{"compound": "AcNiRuO6", "space_group": "P312, no. 149", "method": "r2SCAN+U", "shortest Ni–O bond length [Å]": 1.87, "shortest Ru–O bond length [Å]": 1.94, "shortest Ac–O bond length [Å]": 2.50}
{"compound": "AgRh5S8", "space_group": "F-43m, no. 216", "method": "DFT-r2SCAN", "unscreened Drude ħω_p [eV]": 1.41, "first (lowest) plasmon energy [eV]": 21.01, "solar absorptance αs (opaque) [%]": 57, "visible transmittance T_vis at a film thickness of 10 nm [%]": 30, "average interband ε₂ between 800 and 2500 nm": 20}
{"compound": "Ag3TcBr7", "space_group": "Cm, no. 8", "method": "r2SCAN+rVV10", "energy separation to the next valence band of the same spin [eV]": 0.12}
{"compound": "Sr2Pd4ZnGa3", "space_group": "P-4m2, no. 115", "method": "DFT-r2SCAN", "electron occupation of the 4d subshell per palladium atom": 9.4, "centre of gravity of the occupied Pd 4d states with respect to the Fermi energy [eV]": -3.35, "electron occupation of the 3d subshell per zinc atom": 10, "centre of gravity of the occupied Zn 3d states with respect to the Fermi energy [eV]": -7.39, "electron occupation of the 4s subshell per gallium atom": 1.4, "centre of gravity of the occupied Ga 4s states with respect to the Fermi energy [eV]": -6.52}